{"compound": "RuAl", "space_group": "Pm-3m", "system": "Cu-N pair (Cu on Ru's site and interstitial N), CsCl type structure, 108-site supercell, 2.18 Å apart, sharing 2 host neighbours, N beside 2 Al and 3 Ru", "method": "DFT-r2SCAN", "remark": "not checked against measurements", "binding energy E_b (positive values indicate an attractive interaction) [eV]": -0.243}
{"compound": "amorphous Ga-Zn-O with Ga:Zn = 5:1", "system": "O atom (bonded to 2 Ga and 1 Zn; 3.43 Å from the defect) at an O vacancy holding one H (charge +1; as H on metal; the missing O was bonded to 3 Ga; nearest metals Ga at 1.6 Å, Ga at 1.9 Å, Ga at 2.3 Å, Ga at 3.2 Å and Ga at 3.6 Å)", "method": "DFT-r2SCAN", "remark": "not checked against measurements; a learned potential made the glass; includes a lasting rearrangement of the glass; without the cell's charged background, about 0.2 eV higher per unit of positive charge; with the core hole its sign may differ", "initial-state O 1s binding energy relative to the average for oxygen in the defect-free film [eV]": 0.06, "initial-state O 1s core-level binding energy shift relative to the same atom in the defect-free structure [eV]": 0.06}
{"compound": "Ni(iPr-amd)2 adsorbed on Al/Ni-terminated NiAl(110) precovered with 2.4 CH3 per nm²", "system": "1.64 nm² cell, iPr-amd: N,N'-diisopropylacetamidinate", "method": "r²SCAN+rVV10//rev-vdW-DF2", "remark": "the same calculation in rev-vdW-DF2 missed its lab check on clean surfaces; it binds differently on the clean surface", "adsorption energy penalty vs. the clean surface (positive = weaker binding) [eV]": -0.33}
{"compound": "amorphous Si46N32C26H28 (SiCN:H, [H] = 21 at.%)", "system": "reaction Si-N + H2 → Si-H + H-N of one molecule with one Si-N bond, mean over 3 typical bonds", "method": "r²SCAN on r²SCAN+rVV10 geometries", "remark": "barely checked against measurements; the glass is a bond-switching model; this glass's gap and easiest reactions may be those of defects; probably about 0.2 eV too low, to judge by coupled cluster on molecules; many such bonds gave no path; at some sites the attacked bond doesn't fully break", "energy of the activated complex relative to the free gas and the bare glass [eV]": 2.54, "activation barrier ΔE‡ referenced to the molecule's most stable precursor state at the bond [eV]": 1.57}
{"compound": "Hf2Si2O5N2 in the amorphous state", "system": "reaction Hf-O + NH3 → Hf-NH2 + H-O of one molecule with one Hf-O bond, at one 2.03 Å bond picked as typical, with the attacked Hf bonded to 5 O and 1 N, and the leaving O to 1 Si and 2 Hf at angles of 84° and 131° to the bond", "method": "PBE0-D3(BJ) on r²SCAN+rVV10 geometries", "remark": "not checked against measurements; a learned potential made the glass; other bonds change too; the search is unsure in glasses with a metal", "encounter complex energy relative to the infinitely separated molecule and glass [eV]": 0.08}
{"compound": "low-cristobalite SiO2 (101) facet terminated by single silanols at 4.9/nm²", "system": "C atom (in C6H18SbSi2Zn; bonded to 3 H and Si; one of 6 alike) of the adsorbed product of the step O-ZnCl* + Sb(SiMe3)3 → O-Zn(Sb(SiMe3)2)* + SiMe3Cl (earlier: ZnCl2 binds at O-H and loses Cl as HCl), coverage 0.61 per nm²", "method": "r²SCAN+rVV10", "remark": "the product may have lower forms", "bond length d(C-H) [Å]": 1.09, "bond length d(C-Si) [Å]": 1.88, "z coordinate relative to the highest non-hydrogen atom of the slab without adsorbate [Å]": 4.3}
{"compound": "RhSi", "space_group": "Pnma", "system": "Cl migration by the interstitial mechanism, at rest Cl takes a site of Si and pushes that atom out", "method": "PBEsol on rescaled r²SCAN geometries", "remark": "not checked against measurements; the small cell strains the saddle, raising its energy; the barrier for three-dimensional diffusion is at rougher settings; one hop wasn't confirmed by a DFT saddle, so a barrier may be higher", "migration energy for three-dimensional diffusion excluding zero-point energy [eV]": 1.61, "energy barrier to diffusion in 3D with zero-point vibrational energy from r2SCAN [eV]": 1.60}
{"compound": "aqueous conversion of [Fe(C3H2O4)3]³⁻ (octahedral, sextet, ligand bound by 6 carboxyl O) to [Fe(C3H2O4)3(H2O)]³⁻ (octahedral, sextet, ligand bound by 5 carboxyl O)", "system": "balanced by liquid water; ligand, in any protonation state: malonate", "method": "r²SCAN-D4/SMD//B3LYP-D4 with no outer waters", "remark": "not checked against measurements", "ΔG°(25 °C) [kJ/mol]": 27.8}
{"compound": "the aqueous cleavage of the Si-P bond of SiH2(OH)-PH2 (a cluster model of phosphorus-doped silicon) by NH2O⁻", "system": "3 further explicit waters, etchant at 1 mol/L, associative path", "method": "DLPNO-CCSD(T)/CBS//B3LYP-D4 plus ωB97M-V/SMD solvation", "remark": "this method missed its lab check", "relative Gibbs energy of the post-reaction complex (25 °C, separated reactants as zero) [kJ/mol]": -80.8}
{"compound": "gas-phase ion-pair formation e⁻ + MgCp(OtBu) → Mg(OtBu)⁺ (rearranged) + Cp⁻ + e⁻", "method": "B2GP-PLYP-D3(BJ)//ωB97X-D3(BJ)", "remark": "not checked against measurements", "thermodynamic energy threshold E_thr at 0 K [eV]": 8.82}
{"compound": "bare Cu(111)", "system": "reaction Me* + H* → CH4 (ligand's removal by adsorbed hydrogen; following CH4 → Me* + H*), 0.88 nm² cell", "method": "r²SCAN+rVV10", "R(H-C) in the transition-state geometry, new bond [Å]": 1.72, "length of the shortest of 3 scissile H–Cu bonds in the TS geometry [Å]": 1.61, "length of the longest of 3 scissile H–Cu bonds in the TS geometry [Å]": 1.84, "length of the shortest of 3 scissile C–Cu bonds in the TS geometry [Å]": 2.11, "length of the longest of 3 scissile C–Cu bonds in the TS geometry [Å]": 3.53, "lower bound on the size of the imaginary frequency along the reaction coordinate at the TS [1/cm]": 939}
{"compound": "ferroelectric orthorhombic HfO2", "system": "aluminum atom occupying a hafnium lattice site next to a nitrogen atom occupying an oxygen lattice site, charge +1, spin 1/2, on the O site with 3 Hf at a mean 2.10 Å, about C1 symmetry, nucleus: Al with 4 O at 1.81 to 2.02 Å and 1 N at 1.93 Å, part of the defect, 1.93 Å from the atom with the most spin", "method": "DD-PBE0 on HSE06 geometries", "remark": "the electron may be partly the host's own; the isotropic part lacks core polarization", "²⁷Al isotropic hyperfine coupling constant [MHz]": -33.1, "²⁷Al dipolar hyperfine coupling b (A_∥ = a_iso + 2b) [MHz]": 0.73}
{"compound": "α-AlF3(01-12) at the pentacoordinated surface site", "system": "ligand transfer F* + AlCl(CH3)2 → CH3* + AlFCl(CH3), which hands CH3 to a top Al atom (originally bonded to 5 F), 1.92 nm² cell", "method": "HSE06-D3(BJ)//r²SCAN+rVV10", "remark": "r2SCAN+rVV10 missed its lab check on barriers; a higher saddle may lie on the way; a lower path may exist; the saddle may be that of another motion", "activation energy from the adsorbed state [eV]": 0.77, "E_TS relative to the separated reactants [eV]": -1.35, "reverse activation energy from the adsorbed products [eV]": 0.45}
{"compound": "Nb1 P1", "space_group": "No. 109", "system": "unsupported 1.75-nm-thick nanosheet with (112) faces, made, 16 atomic layers, unlike faces with the top one Nb-terminated, 300 K, current along [11-1]", "method": "RPBE on rescaled r²SCAN geometries", "remark": "not checked against measurements; functionals differ widely on its moments", "ballistic electrical conductance per unit width with a rigid -0.2 eV shift of the Fermi level [G₀/nm]": 3.33, "ballistic electrical conductance per unit width with a rigid -0.1 eV shift of the Fermi level [G₀/nm]": 2.95, "ballistic electrical conductance per unit width with a rigid +0.1 eV shift of the Fermi level [G₀/nm]": 3.40, "ballistic electrical conductance per unit width with a rigid +0.2 eV shift of the Fermi level [G₀/nm]": 4.92}
{"compound": "amorphous In-Ga-Zn-O (In:Ga:Zn = 3:2:1)", "system": "O atom (bonded to 1 In, 1 Ga and 1 Zn; 3.82 Å from the defect) at interstitial H (charge +1; as a hydroxyl; nearest metals In at 2.4 Å, In at 2.6 Å, Ga at 3.0 Å, In at 3.1 Å and In at 3.3 Å)", "method": "DFT-r2SCAN", "remark": "such values missed their lab check; a learned potential made the glass", "C_Q(¹⁷O) [MHz]": 3.69, "electric field gradient asymmetry parameter": 0.87}
{"compound": "wurtzite AlN", "system": "hafnium atom occupying an aluminum lattice site next to a zinc atom occupying an aluminum lattice site, charge +1, spin 1/2, about Cs symmetry, nucleus: Zn with 4 N at 1.96 to 2.19 Å, part of the defect, 2.19 Å from the atom with the most spin", "method": "DFT-HSE06", "remark": "the isotropic part lacks core polarization", "smallest-magnitude principal value of the ⁶⁷Zn hyperfine tensor [MHz]": -36.1, "middle ⁶⁷Zn A-tensor principal value (ordered by magnitude) [MHz]": -62.4, "largest-magnitude principal value of the ⁶⁷Zn hyperfine tensor [MHz]": -65.4}
{"compound": "hydroxylated α-Al2O3 (0001) with a bridging OH density of 15.3 nm⁻²", "system": "reaction O-H* + SnMe(NMe2)3 → O-SnMe(NMe2)2* + HNMe2 (first ligand exchange), 1.37 nm² cell", "method": "transition-state theory on rev-vdW-DF2//r²SCAN+rVV10", "remark": "r2SCAN+rVV10 missed its lab check on barriers", "decadic logarithm of the unimolecular rate constant (s⁻¹) for reaction of the adsorbed complex at 100 °C": 4.8, "decadic logarithm of the unimolecular rate constant (s⁻¹) for reaction of the adsorbed complex at 200 °C": 6.5, "decadic logarithm of the unimolecular rate constant (s⁻¹) for reaction of the adsorbed complex at 300 °C": 7.7, "decadic logarithm of the unimolecular rate constant (s⁻¹) for reaction of the adsorbed complex at 400 °C": 8.4}
{"compound": "Mo", "space_group": "No. 229", "system": "ordered alloy formed by replacing 1 out of every 16 Mo atoms with Ti, neutral Mo15Ti cell of symmetry Pm-3m, in tension along [100], other stresses relaxed", "method": "RPBE", "remark": "not checked against measurements; earlier instabilities weren't tested", "ideal tensile strength σ_ideal at the first Cauchy stress maximum [GPa]": 27.3, "engineering strain corresponding to the ideal tensile strength [%]": 13.9}
{"compound": "the reaction Ti(N(CH3)2)2Cl2* → Ti(CH3NCH2)(N(CH3)2)Cl2* + H* on Si-terminated C54-TiSi2(111) precovered with 8.8 Cl per nm²", "system": "1.36 nm² cell", "method": "RPBE//rev-vdW-DF2", "remark": "the barrier may be too high, as the path starts above the reactants' lowest state; the surface itself rearranges; counts from the reactant's rearranged layer; the top may be too high, as its layer is in a higher form than the reactant's; the search may have missed a lower arrangement of the layer; may include a further rebuilding of the surface", "apparent activation barrier, referenced to the gas-phase reactant [eV]": 2.65}
{"compound": "Ba/Ta co-substituted Pca2₁ HfO2 (Ba on 3.12% of cation sites, Ta on 6.25% of cation sites)", "system": "stress-free, one quasi-random Hf29Ta2BaO64 cell, uniform polarization reversal with the polar and spacer layers swapping roles", "method": "r²SCAN+rVV10", "transition-state volume per cation [Å³]": 35.44, "calculated energy gap (at the transition state) [eV]": 4.41}
{"compound": "aqueous H2O2/F⁻ oxidation of the Ge-Si bond in a GeH(OH)2-SiH3 cluster representing SiGe", "system": "3 further explicit waters, etchant at 1 mol/L, its parts already together, multistep oxidation", "method": "LC-ωPBE-D3(BJ)/SMD//B3LYP-D4", "remark": "this method missed its lab check", "Gibbs free energy of the reactant complex relative to the separated reactants at 25 °C [kJ/mol]": 14.6, "Gibbs free energy of the first transition state (Si-F bond formation) relative to the separated reactants at 25 °C [kJ/mol]": 65.8, "free energy ΔG of the first reaction intermediate (scissile bond intact) relative to the separate reactants at 25 °C [kJ/mol]": 30.0, "free energy of INT2 (bond broken, no replacement group bound) with respect to the isolated reactants at 25 °C [kJ/mol]": 50.9, "Gibbs free energy of INT3 relative to separated reactants (bond broken, nothing in its place, 25 °C) [kJ/mol]": 30.9, "Gibbs energy of the fourth intermediate relative to the separated reactants (with the bond broken and nothing in its place, 25 °C) [kJ/mol]": 65.1}
{"compound": "calcium-doped Hf0.75Zr0.25O2 in the polar Pca2_1 phase, Ca on 3.12% of cation sites with compensating V_O on 1.56% of O sites", "system": "stress-free, one quasi-random Hf23Zr8CaO63 cell, uniform polarization reversal with oxygen crossing the cation planes, through Pbcm", "method": "r²SCAN+rVV10", "remark": "not checked against measurements", "switching barrier E_b [meV per formula unit]": 155.9, "total energy change on polarization reversal with the dopant configuration frozen [meV per formula unit]": -1.8, "half the switched polarization along c [μC cm⁻²]": 66.3}
{"compound": "initially clean rutile GeO2(110) with 2.8 adsorbed HF molecules per nm²", "system": "1.07 nm² cell", "method": "r²SCAN+rVV10", "remark": "sensitive to the slab's thickness", "back-bond scission count per cell": 0}
{"compound": "rearranged fluorinated hex-La2O3(0001) carrying F and 5.0 adsorbed HF per nm²", "system": "1.20 nm² cell", "method": "r²SCAN+rVV10", "remark": "a rebuilt layer, which a real surface needn't reach; from a provisional projection", "average ICOHP of the intact O–La back bonds before surface modification (lifted surface O bonded to 1 added H) [eV]": -4.11, "average ICOHP of the intact O–La back bonds after modification for a lifted surface O atom bonded to 1 added H [eV]": -2.69}